Simulation summary

[GFN1-xTB (tight binding)] Ge3C (R3m), at 4 GPa: DOS at the Fermi level = 0.114 states/eV per atom
[DFT (PBEsol)] In9Pb (C2, monoclinic): DOS at the Fermi level = 0.432 states/eV per atom
[DFT-LDA] ScZr3 (Pm-3m, cubic), shear strain of +2.25% between the [110] and [001] directions: DOS at the Fermi level = 1.416 states/eV per atom, strain energy Es = 1.708 meV atom⁻¹, τ = 1.093 GPa
[DFT (PBEsol)] Co2Si2Zr (I4/mmm, tetragonal), +1.5% isotropic strain within the (001) plane: DOS at the Fermi level = 0.619 states/eV per atom, strain energy Es = 6.631 meV atom⁻¹, avg. in-plane stress (+ = tension) = 4.902 GPa
[DFT (PBEsol)] MgCoO2 (R-3m), at 2 GPa: DOS at the Fermi level = 0.662 states/eV per atom, mean magnitude of the group velocity on the Fermi surface = 1.463 10⁵ m/s, spin polarization near EF = -100 %, maximum atom-resolved spin moment = 2.498 μ_B
[DFT-LDA] CGePb2 (R3m, rhombohedral): DOS at the Fermi level = 0.259 states/eV per atom
[DFT (PBE)] Ca2MnO6Ti (P4/mmm, tetragonal) (remark: not the ground state): DOS at the Fermi level = 0.061 states/eV per atom, spin polarization near EF = 91.16 %, maximum atom-resolved spin moment = 2.557 μ_B
[DFT-LDA] Ge2SbSe5V (P3m1, trigonal): DOS at the Fermi level = 0.326 states/eV per atom, spin polarization near EF = 99.98 %, maximum atom-resolved spin moment = 2.120 μ_B
[DFT (PBEsol)] AlHfW (P-6m2, hexagonal): DOS at the Fermi level = 0.413 states/eV per atom, mean magnitude of the group velocity on the Fermi surface = 6.150 10⁵ m/s
[DFT (PBE)] AlCu2Fe2In (P-6m2, hexagonal): DOS at the Fermi level = 0.994 states/eV per atom, spin polarization near EF = -64.57 %, maximum atom-resolved spin moment = 2.403 μ_B
[DFT-LDA] N2NbTa (P-6m2, hexagonal): DOS at the Fermi level = 0.188 states/eV per atom, mean magnitude of the group velocity on the Fermi surface = 4.652 10⁵ m/s
[DFT (PBEsol)] SrPbZrRuO6 (I-4): DOS at the Fermi level = 0.286 states/eV per atom, spin polarization near EF = -99.92 %, maximum atom-resolved spin moment = 1.371 μ_B
[PBEsol+SOC] CNb (Fm-3m, cubic), in the ZrC lattice: DOS at the Fermi level = 0.432 states/eV per atom, mean magnitude of the group velocity on the Fermi surface = 7.039 10⁵ m/s
[DFT (PBEsol)] MnS (P63/mmc, hexagonal), shear strain of +1.12% between the [1-100] and [0001] directions: DOS at the Fermi level = 0.041 states/eV per atom, maximum atom-resolved spin moment = 3.893 μ_B [expt.: unstrained MnS (α, Fm-3m): ordered moment = 5 μB (for Mn, 4.2 K)]
[DFT (PBE)] CeLa3O4 (Amm2, orthorhombic), external pressure of 15 GPa: DOS at the Fermi level = 0.219 states/eV per atom, spin polarization near EF = 67.83 %, maximum atom-resolved spin moment = 0.852 μ_B
[DFT (PBE)] Bi4Ni (P4/nbm, tetragonal): DOS at the Fermi level = 0.508 states/eV per atom
[PW91] zinc-blende NTa (F-43m, cubic): DOS at the Fermi level = 0.699 states/eV per atom, mean magnitude of the group velocity on the Fermi surface = 3.622 10⁵ m/s
[DFT (PBEsol)] TiGe (P4/nmm): DOS at the Fermi level = 0.620 states/eV per atom, mean magnitude of the group velocity on the Fermi surface = 4.477 10⁵ m/s
[SCAN] AsIW (P-6m2, hexagonal): DOS at the Fermi level = 0.830 states/eV per atom
[revPBE] SiSn (Cm, monoclinic): DOS at the Fermi level = 0.440 states/eV per atom
[r2SCAN meta-GGA] anti-CdI2-type Ag2O, uniaxial strain ∥ [11-20]: +2%: DOS at the Fermi level = 0.611 states/eV per atom, mean magnitude of the group velocity on the Fermi surface = 3.763 10⁵ m/s, strain energy Es = 0.750 meV atom⁻¹, uniaxial normal stress (compression negative) = 0.804 GPa
[r2SCAN meta-GGA] BiCuO2 (P4mm, tetragonal): DOS at the Fermi level = 0.175 states/eV per atom, mean magnitude of the group velocity on the Fermi surface = 5.334 10⁵ m/s
[DFT (PBEsol)] CHfNZr (P-6m2, hexagonal), -2% isotropic strain within the (0001) plane: DOS at the Fermi level = 0.257 states/eV per atom
[DFT (PBEsol)] CNTaW (Cm, monoclinic), uniaxial strain ∥ [010]: +3%: DOS at the Fermi level = 0.101 states/eV per atom, strain energy Es = 16.40 meV atom⁻¹, uniaxial normal stress (compression negative) = 16.20 GPa